Computed values

Task: estimate the PBE0-D3(BJ)//ωB97X-D3(BJ) result for the gas-phase dissociation GaMe2(OCH2CF3) → GaMe2 + OCH2CF3 (remark: not checked against measurements).
Answer: bond dissociation energy at 0 K 4.10 eV

Task: estimate the rev-vdW-DF2 result for adsorbed SiH3 on Si/Ti-terminated Ti5Si3(0001) (remark: this method missed its lab check; the program warned about an electronic state).
Answer: formation energy referenced to gas-phase SiH4 and H2 -2.10 eV

Task: estimate the rev-vdW-DF2 result for Rh(EtCp) adsorbed on Rh(211) (remark: this method missed its lab check).
Answer: formation energy w.r.t. Rh(s) + CH4(g) + H2(g) 4.69 eV

Q: What does vdW-DF2 give for AlMe3 adsorbed on bare TiN(111), ending in Ti (molecular adsorbate, areal density 1.08 nm⁻²) (remark: the same calculation in r2SCAN+rVV10 missed its lab check; the program warned about an electronic state; may include a change of the slab's magnetic state; at best metastable, as a reacted form is lower in r2SCAN+rVV10)?
A: The adsorption energy with respect to half a free trimethylaluminium dimer is -1.21 eV.